DFT results

hybrid DFT (HSE06) run on A-type lanthana, Se-for-O substitution, lattice site of multiplicity 1 and Wyckoff letter a, bonded to 6 La and 6 O, bond lengths averaging 2.94 Å (remark: this charge state isn't settled) finished: d_min(Se–La), q = -1 = 2.89 Å, off-center displacement of Se (charge state -1) = 0.00 Å, d_min(Se–La), q = -2 = 2.88 Å, off-center displacement of Se (charge state -2) = 0.00 Å